With r²SCAN, we obtain for an isolated Cu impurity in Ti5Al2C3 MAX phase a heat of solution of Cu of 0.73 eV, a heat of solution of Cu at saturation of 1.04 eV, a change of volume by one atom of Cu of -1.9 Å³ and an excess of the heat at saturation over that from the element of 0.30 eV. With the study of a defect in HSE06 (with r²SCAN+rVV10's lattice and size correction), we obtain for V on Bi's site in BiSbS3 in Pnma a defect's donor level by HSE06, below the conduction-band bottom of 1.07 eV, a defect's acceptor level by HSE06, above the valence-band top of 1.03 eV and a defect's deepest level by HSE06, from the nearer band edge of 0.73 eV. With rev-vdW-DF2, we obtain for AcAlO3 in Pm-3m a density of 8.68 g/cm³ and an energy above competing phases of -128 meV/atom. Calculations on Mn5ZnGa4 in P4/mmm with r²SCAN (remark: the magnetic order is undecided) yield a largest atomic moment of 3.50 μB, a magnetisation of 0.28 T, a size of the spin polarisation at Fermi level of 16 % and a lead of parallel spins over the best other order of -53 meV per magnetic atom. With r²SCAN, we obtain for MgZnSn in F-43m a volume of 22 Å³ per atom. Calculations on BeHfTe in P63/mmc with r²SCAN+rVV10 yield a bulk modulus of 46 GPa. Calculations on AgIrTe4 in P2/m with r²SCAN+rVV10 yield a calculated band gap of 0.0 eV. With the study of adsorption in BEEF-vdW (on RPBE's structures), we obtain for a (10-10) slab of Ti2SiN in P63/mmc (slab: large) a spread of the adsorption energy of H over BEEF-vdW's ensemble of 0.16 eV, a spread of the adsorption energy of S over BEEF-vdW's ensemble of 0.12 eV and a spread of the adsorption energy of H less that of S over BEEF-vdW's ensemble of 0.22 eV.